Computed values

F dopant at the O site of amorphous In-Zn-O with cation ratio In:Zn = 1:1, O site initially coordinated by four In (2.08, 2.09, 2.26, 2.33 Å), Fermi level at the CBM, chemical potentials from ½F2 and ½O2 by HISS (remark: a learned potential made the glass; not checked against measurements; one site in one model) => ΔEf (charge +1) -1.27 eV
Y–Sb pair (neutral atoms, isolated), lowest-lying state found, unrestricted orbitals by scalar-relativistic MP2 (remark: less sure, as one determinant describes the pair poorly; unlike r2SCAN's) => 2M_S at R = 1.6 Å 0.00